Calculated properties

ωB97X-D3(BJ) run on intermediate species formed as PtF6 and HBr undergo gas-phase protonolysis to PtBrF5 and HF, triplet, whose only reacting bonds are the old Pt-F and the new H-F finished: r(H–F) for the bond made in the reaction = 0.97 Å, H–F Mayer BO (bond made in the reaction) = 0.83
ωB97X-D3(BJ) run on pre-reactive complex for the protonolysis reaction Ru(OH)F4 + H2O → Ru(OH)2F3 + HF in the gas phase, quartet spin state finished: r(H–F) for the bond made in the reaction = 2.56 Å, H–F Mayer BO (bond made in the reaction) = 0.00
ωB97X-D3(BJ) run on saddle point for the gas-phase WF3I3 + HI → WF2I4 + HF protonolysis reaction, singlet pathway finished: forming H–F bond length = 1.28 Å, Mayer bond order of the developing hydrogen–fluorine bond = 0.28
ωB97X-D3(BJ) run on activated complex in the gas-phase addition reaction between WOCl4 and HF that gives W(OH)Cl4F, singlet pathway finished: length of the breaking H–F bond = 1.22 Å, Mayer bond order of the breaking H–F bond = 0.40, forming W–F bond length = 2.15 Å, Mayer bond order of the developing tungsten–fluorine bond = 0.49, forming H–O bond length = 1.18 Å, Mayer bond order of the developing hydrogen–oxygen bond = 0.51
ωB97X-D3(BJ) run on pre-reactive complex for the protonolysis reaction Mo(NH2)2F4 + NH3 → Mo(NH2)3F3 + HF in the gas phase, total electron spin 0 finished: r(H–F) for the bond made in the reaction = 2.19 Å, H–F Mayer BO (bond made in the reaction) = 0.00
ωB97X-D3(BJ) run on the transition state of the gas-phase silylation MoF5 + SiH2Cl2 → Mo(SiHCl2)F4 + HF, doublet path finished: forming H–F bond length = 1.21 Å, Mayer bond order of the developing hydrogen–fluorine bond = 0.37
ωB97X-D3(BJ) run on saddle point for the gas-phase RhF6 + HCOOH → Rh(HCOO)F5 + HF protonolysis reaction, quartet path, step 1 of 3 finished: r(H–F) for the bond made in the reaction = 2.09 Å, H–F Mayer BO (bond made in the reaction) = 0.02
ωB97X-D3(BJ) run on saddle point for the gas-phase RuHF4 + H2 → RuH2F3 + HF protonolysis reaction, via the spin-doublet route (remark: spin-contaminated) finished: forming H–F bond length = 1.35 Å, Mayer bond order of the developing hydrogen–fluorine bond = 0.23